Simulation summary

Formula  Space group  Theory  Result
AuCs<sub>6</sub>H<sub>5</sub>  No. 12  HSE06  calculated direct gap E<sub>g</sub>^dir 2.88 eV; calculated E<sub>g</sub>^SOC 2.84 eV; calculated lowest direct bandgap including spin-orbit interaction 2.84 eV
Br<sub>6</sub>ILiNa<sub>2</sub>  No. 1  r2SCAN+rVV10  hole mass 21° off the (010) normal 0.98 m_e; hole effective mass at 9° from [1−1−1] 2.6 m_e; hole effective mass m<sub>h</sub>* at 21° from [100] 3.5 m_e
Na<sub>4</sub>Se<sub>4</sub>Si  No. 62  r2SCAN+rVV10  E<sub>f</sub> -1.12 eV per atom
InSbO<sub>4</sub> (indium antimonate)  No. 109  r²SCAN  effective mass of electrons 0.24 m_e